DFT results

a-Al2O3 (7.2 OH/nm²), reaction Ru(tmm)(CO)3 → Ru(tmm)(CO)2* + CO (Ru(tmm)(CO)3 = tricarbonyl(trimethylenemethane)ruthenium) at a full inhibitor layer of acetic acid (bound by AcOH + OH* → C2H3O2* + H2O; 5.4 per nm²), less one molecule per cell,, 1.11 nm² cell, gas at 10 Pa; transition-state theory on rev-vdW-DF2//r2SCAN+rVV10 (remark: not checked against measurements; from a constrained structure, not a true saddle; one patch of a glass that a learned potential made; the reference layer relaxed to a lower form; the slab has a lower form; with estimated vibrations); log k (base 10, k in s⁻¹) for the surface reaction from the adsorbed state at 250 °C: -19.8
a-SiO2 (4.1 OH/nm²), reaction O-H* + Ru(dmbd)(CO)3 → O-Ru(CO)3(dmbd·H)* (Ru(dmbd)(CO)3 = tricarbonyl(2,3-dimethylbutadiene)ruthenium) at a full inhibitor layer of bis(dimethylamino)dimethylsilane (bound by SiMe2(NMe2)2 + H* → SiC4H12N* + C2H7N; 2.1 per nm²), less one molecule per cell,, 1.45 nm² cell, gas at 10 Pa; transition-state theory on HSE06-D3(BJ)//r2SCAN+rVV10 (remark: not checked against measurements; one patch of a glass that a learned potential made; the reference layer relaxed to a lower form; the slab has a lower form; with estimated vibrations); log k (base 10, k in s⁻¹) for the surface reaction from the adsorbed state at 250 °C: -9.6
bare Ru(0001), reaction [C2H5O]* + Ru(dmbd)(CO)3 → [C2H5O]Ru(dmbd)(CO)2* + CO (Ru(dmbd)(CO)3 = tricarbonyl(2,3-dimethylbutadiene)ruthenium) at a full inhibitor layer of ethanol (bound by EtOH → C2H5O* + ½ H2; 5.7 per nm²), 1.57 nm² cell, gas at 10 Pa; transition-state theory on optB88-vdW//r2SCAN+rVV10 (remark: not checked against measurements; a spectator ligand has slipped on or left its metal; an unconfirmed saddle; with estimated vibrations); log k (base 10, k in s⁻¹) for the surface reaction from the adsorbed state at 250 °C: -10.7
dimerized (100) face of Si0.5Ge0.5 (2×1 reconstruction, every dimer atom singly H-terminated), reaction Ge-H* + Si2H6 → Ge-SiH3* + SiH4, 1.22 nm² cell, gas at 10 Pa; transition-state theory on HSE06-D3(BJ)//r2SCAN+rVV10 (remark: r2SCAN+rVV10 missed its lab check on sticking probabilities; one random arrangement of the alloy; with estimated vibrations); log k (base 10, k in s⁻¹) for the surface reaction from the adsorbed state at 250 °C: -8.0
bare TiN(100), reaction Ru(dmbd)(CO)3 → Ru(CO)3* + dmbd* (Ru(dmbd)(CO)3 = tricarbonyl(2,3-dimethylbutadiene)ruthenium) at a full inhibitor layer of ethanol (bound by EtOH → C2H5O* + ½ H2; 6.7 per nm²), less one molecule per cell,, 1.78 nm² cell, gas at 10 Pa; transition-state theory on optB88-vdW//r2SCAN+rVV10 (remark: not checked against measurements; a structure isn't fully relaxed; from a constrained structure, not a true saddle; its electronic state is in doubt; with estimated vibrations); log k (base 10, k in s⁻¹) for the surface reaction from the adsorbed state at 250 °C: -10.0
a-Si3N4 with an areal density of 4.3 per nm² for NH2 and 4.3 per nm² for NH, reaction RuO4 → RuO4* (in which the surface's Si-N bond parts) at a full inhibitor layer of acetylacetone (enol) (bound by Hacac + NH2* → C5H7O2* + NH3; 3.4 per nm²), less one molecule per cell,, 1.16 nm² cell, gas at 10 Pa; transition-state theory on optB88-vdW//r2SCAN+rVV10 (remark: not checked against measurements; from a constrained structure, not a true saddle; its edge-sharing tetrahedra may be unusually reactive; one patch of a glass that a learned potential made; other bonds change too; the slab has a lower form; with estimated vibrations); log k (base 10, k in s⁻¹) for the surface reaction from the adsorbed state at 250 °C: -29.5
clean (110) surface of tungsten, reaction Ru(EtCp)2 → Ru(EtCp)* + EtCp* (Ru(EtCp)2 = bis(ethylcyclopentadienyl)ruthenium) at a full inhibitor layer of butylphosphonic acid (bound by BuPO3H2 → PC4H10O3* + ½ H2; 5.4 per nm²), 1.48 nm² cell, gas at 10 Pa; transition-state theory on optB88-vdW//r2SCAN+rVV10 (remark: not checked against measurements; a surface atom is drawn up, over an unknown barrier; from a constrained structure, not a true saddle; its electronic state is in doubt; with estimated vibrations); log k (base 10, k in s⁻¹) for the surface reaction from the adsorbed state at 250 °C: -74.8
a-HfO2 (6.7 OH/nm²), reaction [C5HF6O2]* + HfCp(NMe2)3 → NMe2* + [C5HF6O2]Hf(C5H5)(NMe2)2* (HfCp(NMe2)3 = (cyclopentadienyl)tris(dimethylamido)hafnium) at a full inhibitor layer of hexafluoroacetylacetone (enol) (bound by Hhfac + OH* → C5HO2F6* + H2O; 2.5 per nm²), less one molecule per cell,, 1.19 nm² cell, gas at 10 Pa; transition-state theory on optB88-vdW//r2SCAN+rVV10 (remark: not checked against measurements; from a constrained structure, not a true saddle; one patch of a glass that a learned potential made; the reference layer relaxed to a lower form; with estimated vibrations); log k (base 10, k in s⁻¹) for the surface reaction from the adsorbed state at 250 °C: -11.7
bare Cu(111), reaction [C4H9S]* + HfCl4 → Cl* + [C4H9S]HfCl3 at a full inhibitor layer of butanethiol (bound by BuSH → C4H9S* + ½ H2; 6.1 per nm²), 1.48 nm² cell, gas at 10 Pa; transition-state theory on optB88-vdW//r2SCAN+rVV10 (remark: not checked against measurements; from a constrained structure, not a true saddle; with estimated vibrations); log k (base 10, k in s⁻¹) for the surface reaction from the adsorbed state at 250 °C: -24.9
Cu2O(100) with 5.6 bridging OH per 100 Å² (model for the native oxide on copper), reaction Ti(NMe2)4 → Ti(NMe2)3* + NMe2* (with further changes of bonds; Ti(NMe2)4 = tetrakis(dimethylamido)titanium), 1.43 nm² cell, gas at 10 Pa; transition-state theory on HSE06-D3(BJ)//r2SCAN+rVV10 (remark: r2SCAN+rVV10 missed its lab check on sticking probabilities; with estimated vibrations); log k (base 10, k in s⁻¹) for the surface reaction from the adsorbed state at 250 °C: 3.5
bare Pt(111), reaction Mo(NtBu)2(NMe2)2 → Mo(NtBu)2(NMe2)* + NMe2* (Mo(NtBu)2(NMe2)2 = bis(tert-butylimido)bis(dimethylamido)molybdenum), 1.07 nm² cell, gas at 10 Pa; transition-state theory on rev-vdW-DF2//r2SCAN+rVV10 (remark: this method missed its lab check on sticking probabilities; its electronic state is in doubt; the saddle may be that of another motion); log k (base 10, k in s⁻¹) for the surface reaction from the adsorbed state at 250 °C: 9.8
clean (110) surface of molybdenum, reaction SiMe2(nOct)(NMe2) → SiMe2(nOct)* + NMe2* (SiMe2(nOct)(NMe2) = (dimethylamino)dimethyl(octyl)silane), 1.54 nm² cell, gas at 10 Pa; transition-state theory on rev-vdW-DF2//r2SCAN+rVV10 (remark: this method missed its lab check on sticking probabilities; crowded by its periodic images; with estimated vibrations); log k (base 10, k in s⁻¹) for the surface reaction from the adsorbed state at 250 °C: 6.2